Relaxed structures from a DFT study of a Ge dangling bond (backed by two Si and one Ge) near the interface of SiO2 on relaxed Si0.5Ge0.5(001)

They can include metastable forms and reference structures, such as a clean host or a free molecule. Learned potentials proposed many of the starting structures, and made any amorphous part.

A reaction's end (FGe47H5O72Si89), relaxed in r2SCAN:
214
Lattice="11.1006 0 0 0 11.1006 0 0.0499 0.6202 30.3851" pbc="T T T"
O 10.422 5.558 0.118
O 10.947 0.365 0.321
O 5.367 9.184 0.408
O 3.528 10.96 0.443
Ge 6.638 1.159 0.523
Ge 1.678 7.325 0.478
Si 4.692 4.783 0.696
Si 6.615 6.298 0.733
Si 0.959 1.474 0.79
Si 9.924 10.276 0.805
Si 9.523 4.454 0.901
Si 5.851 8.3 1.706
Si 2.704 0.324 1.818
Ge 5.622 2.931 1.912
Si 2.848 5.741 1.872
Ge 0.102 8.568 1.924
Si 8.229 0.162 2.045
Ge 10.977 3.04 2.099
Si 8.19 5.647 2.32
Ge 4.23 7.182 3.224
Ge 4.122 1.589 3.285
Si 1.455 4.383 3.303
Ge 9.726 7.176 3.346
Si 6.976 9.74 3.297
Si 1.528 9.898 3.297
Ge 9.596 1.575 3.451
Si 6.928 4.166 3.545
Ge 5.527 11.178 4.638
Ge 0.033 0.126 4.691
Si 2.785 2.991 4.702
Ge 0.03 5.716 4.712
Ge 5.504 5.677 4.733
Si 2.854 8.531 4.692
Si 8.366 8.523 4.762
Si 8.32 2.918 4.918
Ge 6.928 1.454 6.148
Ge 1.43 1.563 6.088
Si 4.109 4.332 6.138
Si 9.728 4.347 6.149
Ge 1.457 7.124 6.087
Ge 6.987 7.077 6.102
Si 4.156 9.878 6.112
Si 9.724 9.883 6.127
Ge 5.542 2.946 7.5
Ge 0.035 2.968 7.506
Si 2.758 5.691 7.509
Si 8.34 5.685 7.514
Ge 0.035 8.519 7.507
Ge 5.577 8.52 7.487
Si 2.785 11.237 7.487
Si 8.343 11.204 7.522
Ge 4.13 1.543 8.902
Ge 9.712 1.539 8.88
Si 1.414 4.331 8.905
Si 6.981 4.305 8.886
Ge 4.146 7.1 8.868
Ge 9.694 7.102 8.897
Si 1.441 9.88 8.901
Si 6.978 9.865 8.901
Si 2.776 2.97 10.272
Si 8.364 2.952 10.26
Ge 5.549 5.674 10.256
Ge 11.089 5.668 10.293
Si 2.799 8.501 10.277
Si 8.316 8.509 10.277
Ge 0.025 11.234 10.295
Ge 5.576 11.241 10.289
Si 4.125 4.329 11.648
Si 9.676 9.865 11.643
Ge 1.444 1.573 11.692
Ge 7.017 1.574 11.674
Si 9.687 4.295 11.687
Ge 1.426 7.072 11.666
Ge 6.951 7.091 11.662
Si 4.167 9.861 11.655
Ge 5.591 3.038 13.013
Si 8.296 5.659 13.031
Ge 11.061 8.477 13.002
Si 2.844 11.245 13.026
Ge 0.027 2.985 13.109
Si 2.756 5.633 13.078
Ge 5.532 8.488 13.079
Si 8.363 11.232 13.062
Si 1.381 9.884 14.283
Ge 4.294 1.554 14.384
Ge 9.693 6.986 14.417
Si 7.025 9.82 14.413
Ge 9.707 1.563 14.483
Si 6.871 4.456 14.486
Ge 4.056 7.078 14.466
Si 1.462 4.279 14.563
Si 8.212 2.994 15.738
Si 2.6 8.499 15.728
Si 2.897 2.834 15.849
Si 8.384 8.456 15.785
Ge 0.097 11.22 15.812
Ge 5.693 11.194 15.807
Ge 0.029 5.696 15.963
Ge 5.484 5.859 15.997
Ge 3.725 10.222 16.887
Si 2.059 0.869 16.973
Si 10.193 9.395 16.974
Si 7.116 1.507 17.144
Si 0.819 7.711 17.099
Si 4.229 4.244 17.289
Ge 9.528 4.269 17.269
Si 6.893 7.4 17.301
F 1.284 3.484 17.716
H 0.344 3.304 17.891
O 8.383 0.898 18.036
H 10.223 3.041 17.97
O 6.329 8.588 18.308
Si 5.533 2.625 18.413
O 7.506 6.34 18.366
H 3.922 9.85 18.35
O 3.307 4.96 18.489
O 9.784 9.815 18.523
O 1.841 0.875 18.632
O 1.08 7.578 18.737
O 4.341 1.592 18.859
Si 8.7 5.556 19.102
Si 8.916 11.003 19.199
Si 2.927 1.542 19.638
O 0.836 5.132 19.622
O 9.829 6.623 19.573
Si 2.339 4.539 19.73
O 6.289 3.089 19.773
Si 0.327 6.654 19.836
Si 6.527 9.158 19.819
O 7.584 10.377 19.88
O 2.337 2.974 20.033
O 9.868 0.681 20.277
O 8.095 4.839 20.426
O 5.102 9.683 20.408
Si 6.677 4.188 20.877
O 5.492 5.28 20.919
O 7.056 8.001 20.851
O 3.232 0.811 21.027
O 2.876 5.151 21.122
O 3.994 7.437 21.112
O 0.634 7.182 21.326
Si 4.185 5.915 21.608
Si 4.347 8.918 21.634
Si 10.421 11.408 21.765
O 9.902 9.899 21.991
O 0.923 11.389 22.03
O 3.012 9.645 22.159
O 6.841 3.427 22.277
Si 2.513 11.19 22.262
Si 6.859 7.948 22.464
O 9.767 1.299 22.849
O 5.468 8.73 22.814
Si 0.541 6.924 22.914
O 6.843 6.423 22.989
O 4.23 5.809 23.224
O 10.983 5.493 23.265
O 8.053 8.626 23.263
Si 9.561 9.121 23.354
O 1.978 7.051 23.619
O 10.674 8.006 23.598
O 3.039 0.65 23.684
Si 6.519 3.029 23.805
O 5.111 2.263 23.929
Si 9.241 1.984 24.211
O 9.697 3.506 24.16
O 7.629 1.962 24.291
Si 3.201 6.328 24.366
Si 10.066 5.013 24.506
Si 7.133 5.916 24.51
O 9.56 10.076 24.622
Si 4 1.417 24.739
O 6.554 4.407 24.674
O 8.733 5.904 24.695
O 2.722 5.061 25.23
O 3.907 7.407 25.332
O 3.079 2.48 25.523
O 9.821 1.308 25.566
O 6.487 6.974 25.561
O 4.68 11.531 25.844
O 10.877 5.086 25.895
Si 10.147 10.856 25.868
O 0.648 10.644 26.007
Si 3.143 3.903 26.262
Si 5.175 7.578 26.321
O 5.258 9.136 26.763
O 4.591 4.188 26.916
Si 4.492 10.527 27.114
O 9.461 10.268 27.215
O 2.901 10.281 27.304
Si 1.432 10.906 27.406
O 2.14 3.872 27.502
Si 10.604 5.03 27.478
O 1.37 1.385 27.686
O 4.979 6.692 27.663
O 9.099 5.54 27.812
O 10.797 3.511 28.053
Si 5.152 5.137 28.095
O 0.563 6.042 28.183
Si 1.172 2.861 28.28
O 6.696 4.688 28.255
O 5.007 11.143 28.539
Si 10.144 9.702 28.569
O 0.609 10.164 28.586
O 10.193 8.103 28.721
Si 7.969 5.38 28.955
Si 0.152 7.049 29.386
O 4.396 4.964 29.518
O 7.44 6.78 29.629
H 7.409 2.292 29.67
O 1.576 2.838 29.837
O 9.315 10.317 29.807
O 8.581 4.428 30.134
Si 5.045 11.261 30.179
H 2.761 8.946 30.349

A reaction's end (FGe47H5O72Si89), relaxed in r2SCAN:
214
Lattice="11.1006 0 0 0 11.1006 0 0.0499 0.6202 30.3851" pbc="T T T"
O 10.446 5.543 0.123
O 10.955 0.369 0.32
O 5.375 9.189 0.408
O 3.535 10.965 0.447
Ge 6.644 1.166 0.525
Ge 1.689 7.331 0.48
Si 4.701 4.788 0.701
Si 6.623 6.304 0.735
Si 0.966 1.477 0.796
Si 9.931 10.281 0.807
Si 9.53 4.452 0.904
Si 5.858 8.306 1.708
Si 2.712 0.33 1.822
Ge 5.63 2.938 1.917
Si 2.856 5.747 1.874
Ge 0.11 8.575 1.925
Si 8.236 0.169 2.045
Ge 10.982 3.041 2.104
Si 8.2 5.653 2.319
Ge 4.237 7.189 3.226
Ge 4.128 1.597 3.289
Si 1.461 4.389 3.302
Ge 9.734 7.184 3.346
Si 6.983 9.747 3.297
Si 1.535 9.904 3.299
Ge 9.602 1.578 3.455
Si 6.938 4.174 3.547
Ge 5.535 11.186 4.638
Ge 0.04 0.132 4.694
Si 2.789 3.002 4.704
Ge 0.038 5.725 4.711
Ge 5.513 5.686 4.734
Si 2.862 8.539 4.694
Si 8.373 8.532 4.762
Si 8.329 2.926 4.921
Ge 6.934 1.464 6.15
Ge 1.435 1.573 6.09
Si 4.115 4.343 6.138
Si 9.739 4.356 6.148
Ge 1.464 7.134 6.087
Ge 6.994 7.087 6.101
Si 4.165 9.888 6.112
Si 9.73 9.893 6.129
Ge 0.042 2.979 7.511
Ge 5.546 2.956 7.499
Si 2.766 5.704 7.51
Si 8.349 5.695 7.509
Ge 0.043 8.531 7.506
Ge 5.586 8.531 7.487
Si 8.349 11.215 7.524
Si 2.795 11.251 7.484
Ge 4.139 1.552 8.904
Ge 9.71 1.556 8.884
Si 1.43 4.34 8.908
Si 6.986 4.319 8.877
Ge 4.15 7.119 8.87
Ge 9.701 7.113 8.892
Si 1.448 9.897 8.895
Si 6.983 9.877 8.905
Ge 5.558 5.689 10.248
Si 2.795 2.983 10.28
Si 8.349 2.963 10.262
Ge 11.097 5.678 10.283
Si 2.808 8.531 10.277
Si 8.325 8.519 10.275
Ge 0.038 11.257 10.289
Ge 5.582 11.252 10.297
Ge 1.437 7.088 11.646
Si 9.687 9.886 11.629
Ge 1.462 1.583 11.695
Ge 7.003 1.593 11.695
Si 4.166 4.335 11.653
Si 9.683 4.309 11.667
Ge 6.949 7.11 11.658
Si 4.161 9.895 11.673
Si 2.784 5.655 13.041
Si 8.296 5.667 13.016
Ge 11.083 8.505 12.978
Si 8.371 11.248 13.05
Ge 0.028 3.008 13.079
Ge 5.563 3.011 13.078
Ge 5.534 8.513 13.079
Si 2.875 11.301 13.068
Si 1.402 9.899 14.268
Ge 9.655 7.051 14.371
Si 7.005 9.876 14.405
Ge 9.747 1.559 14.463
Ge 4.133 1.712 14.538
Si 1.459 4.325 14.495
Si 6.91 4.456 14.497
Ge 4.07 7.081 14.458
Si 2.626 8.519 15.715
Si 8.274 2.967 15.76
Si 8.352 8.495 15.761
Ge 0.101 11.2 15.803
Ge 5.672 11.28 15.766
Ge 0.08 5.808 15.864
Ge 5.487 5.831 15.979
Si 2.546 2.98 16.157
Ge 3.763 10.229 16.872
Si 2.036 0.802 17.028
Si 10.17 9.403 16.955
Ge 9.616 4.408 17.146
Si 0.831 7.771 17.087
Si 7.11 1.519 17.162
Si 6.909 7.359 17.249
F 1.32 3.582 17.285
Si 4.204 4.264 17.298
O 8.363 0.908 18.078
O 7.628 6.261 18.224
H 10.862 2.842 18.326
O 6.345 8.487 18.314
H 3.965 9.816 18.322
Si 5.496 2.622 18.409
H 10.157 2.602 18.47
O 3.366 5.053 18.522
O 9.768 9.809 18.509
O 1.839 0.714 18.698
O 1.061 7.62 18.73
O 4.333 1.549 18.847
Si 8.757 5.532 19.107
Si 8.894 10.977 19.209
Si 2.91 1.516 19.616
O 0.861 5.156 19.551
O 9.839 6.617 19.623
Si 2.351 4.546 19.683
O 2.257 2.964 19.798
O 6.215 3.09 19.791
Si 0.348 6.666 19.827
Si 6.52 9.097 19.806
O 7.566 10.324 19.87
O 9.839 0.653 20.293
O 8.077 4.809 20.381
O 5.083 9.617 20.369
O 7.044 7.95 20.849
Si 6.649 4.192 20.869
O 5.498 5.32 20.927
O 3.222 0.936 21.078
O 2.887 5.025 21.132
O 3.889 7.402 21.101
O 0.678 7.143 21.328
Si 4.149 5.887 21.601
Si 4.302 8.881 21.595
Si 10.415 11.388 21.774
O 9.927 9.868 21.994
O 0.918 11.406 22.028
O 2.998 9.677 22.094
O 6.834 3.446 22.276
Si 2.51 11.22 22.26
Si 6.833 7.93 22.462
O 5.417 8.679 22.779
O 9.743 1.263 22.861
Si 0.532 6.887 22.914
O 6.855 6.416 23.008
O 4.206 5.809 23.217
O 8.004 8.671 23.241
O 10.996 5.445 23.263
Si 9.537 9.093 23.345
O 10.605 7.931 23.566
O 3.034 0.626 23.704
O 1.951 7.052 23.651
Si 6.505 3.031 23.8
O 5.098 2.259 23.916
Si 9.223 1.959 24.219
O 9.709 3.472 24.18
O 7.612 1.961 24.283
Si 3.193 6.329 24.373
Si 10.074 4.983 24.511
Si 7.137 5.904 24.526
O 9.579 10.023 24.629
Si 3.998 1.411 24.743
O 6.538 4.402 24.681
O 8.737 5.87 24.7
O 2.73 5.06 25.24
O 3.916 7.408 25.326
O 3.081 2.477 25.526
O 9.784 1.268 25.572
O 6.496 6.969 25.573
O 4.689 11.532 25.846
O 10.886 5.077 25.897
Si 10.141 10.824 25.872
O 0.646 10.643 26.012
Si 3.148 3.898 26.269
Si 5.178 7.575 26.325
O 5.258 9.133 26.766
O 4.596 4.178 26.926
Si 4.495 10.528 27.117
O 9.458 10.235 27.219
O 2.903 10.287 27.303
Si 1.431 10.906 27.41
O 2.142 3.868 27.506
Si 10.611 5.032 27.482
O 1.365 1.384 27.693
O 4.973 6.688 27.663
O 9.107 5.545 27.813
O 10.8 3.515 28.062
Si 5.156 5.135 28.099
O 0.572 6.048 28.18
Si 1.174 2.861 28.288
O 6.703 4.695 28.253
O 5.01 11.145 28.541
Si 10.146 9.692 28.579
O 0.61 10.157 28.588
O 10.195 8.095 28.744
Si 7.975 5.387 28.955
Si 0.165 7.045 29.393
O 4.405 4.963 29.524
O 7.446 6.787 29.629
H 7.412 2.299 29.67
O 1.584 2.841 29.842
O 9.319 10.321 29.811
O 8.585 4.434 30.135
Si 5.051 11.266 30.181
H 2.768 8.952 30.345

A reaction's end (FGe47H5O72Si89), relaxed in r2SCAN:
214
Lattice="11.1006 0 0 0 11.1006 0 0.0499 0.6202 30.3851" pbc="T T T"
O 10.465 5.521 0.128
O 10.962 0.374 0.326
O 5.374 9.192 0.412
O 3.537 10.97 0.446
Ge 6.648 1.164 0.527
Ge 1.692 7.327 0.484
Si 4.701 4.787 0.705
Si 6.621 6.306 0.738
Si 0.968 1.485 0.806
Si 9.936 10.287 0.809
Si 9.528 4.447 0.906
Si 5.857 8.308 1.711
Si 2.716 0.332 1.824
Ge 5.635 2.937 1.918
Si 2.858 5.745 1.881
Ge 0.113 8.575 1.925
Si 8.239 0.168 2.051
Ge 10.976 3.039 2.117
Si 8.203 5.656 2.32
Ge 4.24 7.188 3.231
Ge 4.133 1.595 3.292
Si 1.462 4.387 3.309
Ge 9.739 7.183 3.348
Si 6.985 9.746 3.302
Si 1.539 9.903 3.3
Ge 9.601 1.574 3.466
Si 6.944 4.174 3.548
Ge 5.539 11.185 4.644
Ge 0.045 0.128 4.698
Si 2.794 2.997 4.709
Ge 0.04 5.724 4.718
Ge 5.518 5.683 4.736
Si 2.865 8.538 4.698
Si 8.377 8.528 4.766
Si 8.331 2.925 4.928
Ge 1.44 1.568 6.095
Si 4.122 4.339 6.141
Ge 1.469 7.132 6.093
Ge 7.001 7.082 6.106
Si 4.168 9.885 6.117
Si 9.735 9.888 6.133
Ge 6.937 1.462 6.156
Si 9.742 4.353 6.157
Ge 0.048 2.974 7.516
Ge 5.553 2.955 7.507
Si 2.773 5.699 7.513
Si 8.353 5.691 7.52
Ge 0.047 8.526 7.513
Ge 5.591 8.526 7.49
Si 2.798 11.245 7.492
Si 8.355 11.211 7.526
Ge 9.718 1.547 8.889
Ge 4.141 1.551 8.907
Si 1.437 4.336 8.91
Si 6.994 4.313 8.892
Ge 4.161 7.108 8.874
Ge 9.708 7.108 8.901
Si 1.452 9.89 8.906
Si 6.992 9.87 8.905
Si 2.8 2.982 10.286
Si 8.367 2.957 10.273
Ge 5.567 5.686 10.264
Ge 11.107 5.671 10.289
Si 2.812 8.51 10.28
Si 8.332 8.516 10.28
Ge 0.037 11.247 10.3
Ge 5.589 11.248 10.288
Si 9.692 9.872 11.645
Ge 1.454 1.591 11.698
Ge 7.015 1.576 11.689
Si 4.158 4.338 11.667
Si 9.705 4.302 11.683
Ge 1.444 7.073 11.663
Ge 6.971 7.101 11.67
Si 4.179 9.874 11.656
Si 8.324 5.665 13.028
Ge 11.078 8.476 12.993
Si 2.85 11.256 13.025
Ge 0.037 3 13.118
Ge 5.61 3.044 13.056
Si 2.78 5.644 13.08
Ge 5.547 8.505 13.079
Si 8.375 11.238 13.06
Si 1.396 9.881 14.27
Ge 4.263 1.572 14.413
Ge 9.715 6.996 14.414
Si 7.03 9.841 14.415
Ge 9.708 1.575 14.479
Si 6.951 4.442 14.508
Ge 4.082 7.09 14.464
Si 1.459 4.32 14.568
Si 2.631 8.52 15.727
Si 8.323 3.031 15.815
Si 8.387 8.456 15.768
Ge 0.083 11.212 15.776
Ge 5.713 11.239 15.81
Si 2.835 2.858 15.884
Ge 5.531 5.838 15.949
Ge 0.058 5.738 15.975
Ge 3.75 10.254 16.867
Si 2.012 0.847 16.97
Si 10.19 9.4 16.953
Si 0.841 7.762 17.092
Si 7.139 1.544 17.159
Si 4.259 4.239 17.213
Ge 9.82 4.156 17.341
Si 6.96 7.309 17.271
H 10.813 3.082 17.81
O 8.379 0.891 18.046
O 7.648 6.199 18.232
O 6.36 8.444 18.309
H 3.938 9.884 18.332
Si 5.518 2.637 18.416
O 3.317 5.024 18.358
O 9.786 9.808 18.503
O 1.821 0.751 18.635
O 1.065 7.687 18.744
O 4.303 1.617 18.857
Si 8.811 5.465 19.081
Si 8.901 10.975 19.193
O 0.905 5.219 19.479
Si 2.864 1.559 19.574
Si 2.376 4.593 19.595
O 9.849 6.613 19.595
O 2.131 3.006 19.654
O 6.194 3.136 19.802
Si 0.346 6.704 19.813
Si 6.528 9.086 19.791
O 7.56 10.323 19.831
O 9.826 0.647 20.284
O 5.082 9.613 20.329
O 8.115 4.801 20.393
H 0.649 2.935 20.602
Si 6.679 4.229 20.875
O 5.554 5.391 20.918
O 7.048 7.97 20.863
O 2.984 4.981 21.026
O 3.107 1.041 21.066
O 3.859 7.415 21.088
F 11.081 2.934 21.26
O 0.697 7.114 21.327
Si 4.177 5.905 21.571
Si 4.287 8.903 21.561
Si 10.374 11.41 21.781
O 2.992 9.732 22.022
O 9.906 9.87 21.976
O 0.872 11.393 22.08
O 6.809 3.479 22.288
Si 2.469 11.254 22.251
Si 6.816 7.967 22.472
O 5.387 8.706 22.759
O 9.631 1.2 22.891
Si 0.518 6.872 22.913
O 6.832 6.458 23.034
O 4.166 5.795 23.181
O 11.009 5.424 23.275
O 7.97 8.725 23.261
Si 9.522 9.099 23.328
O 10.552 7.898 23.52
O 3.031 0.635 23.688
O 1.931 7.065 23.664
Si 6.471 3.068 23.812
O 5.065 2.291 23.918
Si 9.178 1.949 24.237
O 9.721 3.442 24.186
O 7.569 2.006 24.325
Si 3.184 6.33 24.359
Si 10.074 4.957 24.507
Si 7.133 5.925 24.538
O 9.623 9.99 24.635
Si 3.98 1.422 24.741
O 6.492 4.44 24.69
O 8.733 5.843 24.687
O 2.735 5.065 25.24
O 3.939 7.403 25.294
O 3.054 2.474 25.536
O 9.728 1.248 25.59
O 6.521 6.99 25.603
O 4.674 11.538 25.841
O 10.875 5.063 25.901
Si 10.134 10.816 25.879
O 0.642 10.678 26.029
Si 3.135 3.899 26.272
Si 5.178 7.579 26.322
O 5.241 9.137 26.767
O 4.584 4.164 26.937
Si 4.486 10.536 27.116
O 9.456 10.209 27.221
O 2.896 10.3 27.315
Si 1.424 10.921 27.428
O 2.128 3.881 27.509
Si 10.604 5.036 27.484
O 1.364 1.393 27.734
O 4.95 6.684 27.653
O 9.1 5.552 27.817
O 10.793 3.526 28.084
Si 5.145 5.134 28.098
O 0.565 6.061 28.17
Si 1.169 2.877 28.306
O 6.695 4.702 28.253
O 5.012 11.149 28.54
Si 10.141 9.688 28.588
O 0.605 10.153 28.596
O 10.185 8.094 28.779
Si 7.968 5.392 28.956
Si 0.167 7.041 29.4
O 4.401 4.968 29.528
O 7.44 6.791 29.632
H 7.421 2.298 29.676
O 9.317 10.334 29.814
O 1.583 2.868 29.862
O 8.577 4.439 30.137
Si 5.053 11.268 30.179
H 2.774 8.947 30.352

A reaction's end (FGe47H5O72Si89), relaxed in r2SCAN:
214
Lattice="11.1006 0 0 0 11.1006 0 0.0499 0.6202 30.3851" pbc="T T T"
O 10.456 5.531 0.123
O 10.958 0.363 0.328
O 5.374 9.186 0.412
O 3.536 10.964 0.447
Ge 6.649 1.158 0.525
Ge 1.692 7.324 0.482
Si 4.703 4.783 0.704
Si 6.622 6.301 0.739
Si 0.966 1.475 0.798
Si 9.933 10.276 0.814
Si 9.53 4.447 0.902
Si 5.859 8.303 1.711
Si 2.715 0.327 1.823
Ge 5.637 2.931 1.917
Si 2.859 5.741 1.878
Ge 0.115 8.568 1.927
Si 8.239 0.163 2.052
Ge 10.981 3.037 2.108
Si 8.205 5.649 2.32
Ge 4.242 7.182 3.23
Ge 4.136 1.589 3.29
Si 1.466 4.381 3.306
Ge 9.742 7.175 3.35
Si 6.988 9.74 3.302
Si 1.542 9.897 3.3
Ge 9.606 1.571 3.461
Si 6.946 4.167 3.547
Ge 5.542 11.179 4.644
Ge 0.048 0.123 4.696
Si 2.799 2.992 4.707
Ge 0.045 5.716 4.718
Ge 5.521 5.677 4.736
Si 2.869 8.532 4.697
Si 8.382 8.522 4.766
Si 8.335 2.919 4.925
Ge 1.445 1.561 6.091
Si 4.127 4.332 6.142
Ge 1.475 7.124 6.093
Ge 7.005 7.075 6.104
Si 4.173 9.877 6.116
Si 9.741 9.881 6.132
Ge 6.944 1.455 6.155
Si 9.748 4.345 6.155
Ge 5.56 2.948 7.507
Ge 0.054 2.966 7.513
Si 2.78 5.692 7.514
Si 8.359 5.684 7.516
Ge 0.053 8.519 7.513
Ge 5.597 8.519 7.489
Si 2.803 11.239 7.488
Si 8.362 11.205 7.526
Ge 4.147 1.542 8.903
Ge 9.729 1.539 8.889
Si 1.442 4.326 8.909
Si 7.004 4.305 8.891
Ge 4.17 7.1 8.875
Ge 9.715 7.098 8.899
Si 1.462 9.883 8.904
Si 7 9.862 8.904
Si 2.806 2.972 10.284
Si 8.382 2.952 10.272
Ge 5.579 5.678 10.264
Ge 11.112 5.659 10.289
Si 2.821 8.506 10.278
Si 8.34 8.505 10.278
Ge 0.049 11.238 10.302
Ge 5.595 11.241 10.285
Si 9.703 9.859 11.641
Ge 1.466 1.581 11.702
Ge 7.024 1.572 11.678
Si 4.167 4.329 11.66
Si 9.715 4.294 11.695
Ge 1.45 7.066 11.654
Ge 6.982 7.092 11.675
Si 4.191 9.866 11.658
Ge 5.623 3.039 13.048
Si 8.333 5.659 13.043
Ge 11.086 8.46 12.993
Si 2.866 11.248 13.029
Si 8.377 11.226 13.043
Ge 0.053 2.992 13.127
Si 2.794 5.645 13.066
Ge 5.558 8.495 13.083
Si 1.417 9.855 14.262
Ge 4.3 1.557 14.41
Ge 9.73 6.982 14.434
Si 7.05 9.828 14.411
Ge 9.713 1.538 14.469
Si 6.946 4.442 14.517
Ge 4.092 7.077 14.466
Si 1.506 4.321 14.566
Si 2.643 8.503 15.728
Si 8.308 3.008 15.804
Si 8.404 8.456 15.777
Ge 0.11 11.175 15.764
Ge 5.731 11.217 15.806
Si 2.897 2.85 15.88
H 0.098 2.975 15.921
Ge 0.085 5.731 16.006
Ge 5.526 5.841 15.975
H 0.242 2.63 16.567
Ge 3.772 10.233 16.861
Si 2.053 0.828 16.968
Si 10.202 9.401 16.97
Si 0.852 7.763 17.108
Si 7.118 1.546 17.157
Si 4.232 4.267 17.264
Si 6.927 7.371 17.279
Ge 9.675 4.258 17.399
O 8.346 0.9 18.061
F 10.573 3.022 18.312
O 3.236 5.066 18.349
O 7.569 6.297 18.314
O 6.345 8.539 18.292
H 3.958 9.861 18.323
Si 5.517 2.656 18.431
O 9.792 9.841 18.509
O 1.871 0.735 18.628
O 1.075 7.687 18.759
O 4.351 1.596 18.891
Si 8.742 5.582 19.155
Si 8.904 11.004 19.203
O 0.832 5.223 19.511
Si 2.887 1.567 19.579
O 2.201 3.009 19.637
Si 2.308 4.59 19.6
O 9.823 6.703 19.63
O 6.289 3.148 19.773
Si 0.33 6.729 19.833
Si 6.522 9.126 19.797
O 7.583 10.336 19.873
O 9.833 0.668 20.302
O 5.08 9.648 20.35
O 8.091 4.899 20.476
O 7.02 7.971 20.846
Si 6.664 4.243 20.886
O 5.49 5.352 20.901
O 2.905 5.034 21.028
O 3.132 1.036 21.071
O 3.868 7.431 21.086
O 0.681 7.16 21.343
Si 4.133 5.909 21.561
Si 4.288 8.915 21.57
Si 10.383 11.398 21.784
O 2.986 9.73 22.04
O 9.902 9.873 22
O 0.881 11.416 22.061
Si 2.478 11.261 22.248
O 6.791 3.474 22.288
Si 6.803 7.951 22.458
O 5.39 8.711 22.766
O 9.695 1.26 22.873
Si 0.515 6.899 22.925
O 6.803 6.439 23.016
O 4.15 5.793 23.174
O 7.978 8.676 23.247
O 10.99 5.449 23.261
Si 9.512 9.098 23.349
O 10.578 7.934 23.573
O 3.026 0.638 23.693
O 1.929 7.067 23.673
Si 6.476 3.058 23.812
O 5.072 2.282 23.929
Si 9.195 1.966 24.23
O 9.707 3.471 24.185
O 7.584 1.993 24.3
Si 3.18 6.325 24.359
Si 10.062 4.986 24.503
Si 7.121 5.924 24.526
O 9.553 10.023 24.638
Si 3.98 1.417 24.745
O 6.508 4.429 24.693
O 8.723 5.872 24.674
O 2.73 5.058 25.238
O 3.932 7.395 25.299
O 3.057 2.471 25.538
O 9.749 1.269 25.583
O 6.509 6.988 25.59
O 4.675 11.533 25.843
O 10.87 5.089 25.893
Si 10.116 10.826 25.878
O 0.623 10.653 26.014
Si 3.136 3.897 26.272
Si 5.173 7.575 26.321
O 5.234 9.132 26.766
O 4.585 4.166 26.934
Si 4.48 10.531 27.114
O 9.443 10.231 27.227
O 2.886 10.299 27.3
Si 1.412 10.915 27.409
O 2.128 3.877 27.508
Si 10.602 5.042 27.477
O 1.343 1.391 27.697
O 4.955 6.681 27.654
O 9.098 5.555 27.812
O 10.788 3.527 28.063
Si 5.147 5.131 28.098
O 0.566 6.058 28.171
Si 1.16 2.869 28.289
O 6.696 4.697 28.252
O 5.002 11.141 28.54
Si 10.136 9.692 28.585
O 0.599 10.159 28.588
O 10.187 8.096 28.76
Si 7.969 5.389 28.954
Si 0.165 7.044 29.395
O 4.403 4.964 29.527
O 7.441 6.788 29.632
H 7.423 2.291 29.674
O 1.573 2.845 29.844
O 9.314 10.322 29.819
O 8.582 4.436 30.132
Si 5.051 11.261 30.179
H 2.772 8.946 30.35
